DFT results

HISS predicts that an O dangling bond (backed by one Si) with added H near the interface of SiO2 on Si(001) (model 4) (7.4 Å into the a-SiO2 from interface 1) (remark: one site in one model; shallow levels aren't counted; a lower structure may be missing) has a stable charge state throughout the Si band gap of 0.00 e.